Computed values

Within HSE06, a neutral Nb-on-Ti antisite (site 1 of 3) in NbTi3O8 (space group Pmm2) (24-atom cell) is found to have a near-Fermi-level density of states (DOS, window half-width ≈ 0.4 eV) of 0.326 states/eV per atom. Within PET-MAD-S 1.6 (machine-learned potential), Te substituting for Sb in Ga4P3Sb (space group Amm2) (1 in 4) is found to have an energy of substitution of -0.27 eV. Within r²SCAN, Pb substituting for In (site 1 of 2) in Mg12AuIn3 (space group P4/mmm) (1 in 6) is found to have a unit-cell parameter a of 4.423 angstrom, a unit cell dimension c of 17.58 angstrom, an average distance from the dopant site to its 12 nearest neighbors of 3.172 angstrom and an atomic volume change ΔΩ/Ω_0 of 0.558 %. Within HSE06, tetragonal Li4Sr4Bi3Sb (space group I4mm) is found to have a ρ_calc of 5.403 g/cm³, an average nearest-neighbor distance ⟨d_NN⟩ of 3.069 angstrom, a unit-cell parameter a of 6.795 angstrom, a unit cell dimension c of 15.00 angstrom, a mean bond length at the Bi site for 4-fold coordination of 2.936 angstrom and a mean bond length at the Sb site for 4-fold coordination of 2.892 angstrom. The (10-11) surface of Ti7Ni6 (space group R-3m) (4.1 Å film) was studied in r²SCAN, where its specific surface energy equals 2.48 J m⁻². The (11-20) surface of KNaPH (space group P3m1) (12.4 Å film) was studied in r²SCAN+D3(BJ)-ATM, where its EA equals 1.47 eV. Within PET-OMat-S (machine-learned potential), the (010) surface of Y2CrMnO6 (space group P21/c) (8.5 Å film) (remark: not the ground state) is found to have a specific surface energy of 1.18 J m⁻². the tetragonal Pb2HfRuO6(1 0 0) surface (space group I4/m) (8.5 Å thick film) was studied in r²SCAN, where its ionization potential (IP) equals 4.77 eV. Within PBEsol, tetragonal Cs4Sn3PbBr12 (space group I4/m) is found to have a ΔH_f of -1.37 eV per atom. Within r²SCAN, MoNi9Al2 (space group P4/mmm) is found to have a unit-cell parameter a of 3.556 angstrom and a unit cell dimension c of 10.58 angstrom. Within PBEsol+DMFT, Fe substituting for Ni in Co2NiB (space group C2) (1 in 8) is found to have a maximum dynamically screened moment of a d shell in the paramagnetic state of 1.425 μ_B and a maximum instantaneous local moment of a d shell of 2.165 μ_B. Within EAM (force field), trigonal CoNiCu4 (space group P3m1) is found to have a minimum optical phonon frequency ω_min at the Γ point (imaginary modes negative) of 57.95 cm⁻¹.